Simulation summary

Q: What does HSE06+D3(BJ)//r²SCAN+rVV10 give for one Mn adatom on unpassivated Si(100) with buckled Si–Si dimers in a p(2×2) arrangement (unreacted adsorbed state) (remark: the same calculation in r2SCAN+rVV10 missed its lab check; the intact adatom is only metastable)?
A: The binding energy relative to the free atom (positive = bound) is 2.30 eV.

Q: What does r²SCAN+rVV10 give for an isolated Mg adatom on clean Ta-terminated θ-TaN(0001) (unreacted adsorbed state) (remark: this method missed its lab check; the program warned about an electronic state; the slab's magnetism may be an artefact)?
A: The binding energy relative to the free atom (positive = bound) is 2.64 eV.